## CaCd2AsSb in P3m1, #156
DFT (PBEsol) results
elastic stiffness constant C44: 21.23 GPa
ν_VRH: 0.285
speed of sound (longitudinal, polycrystalline): 3.725 km/s
polycrystalline shear wave velocity: 2.043 km/s
Debye characteristic temperature from elastic data: 229.7 K

## chromium ruthenium bromide CrRuBr6 in C2/m, #12
r2SCAN+rVV10 results
average volume per atom: 26.2 Å^3/atom